First-principles data

m-ZrO2 (001) slab in vacuum (P21/c, 6 cation layers), 2×1 cell, bare, doped with 2 Sc for Zr and 1 O vacancy per 54 Å² cell, dopants in the second cation layer / LDA on r2SCAN+rVV10 geometries (remark: not checked against measurements; includes a move of the O vacancy to the surface) / solution energy (taking up bixbyite Sc2O3 and giving off monoclinic ZrO2) 0.342 eV per Sc / change on doping in the vacuum-level step (face near the dopants minus far face) -1.25 eV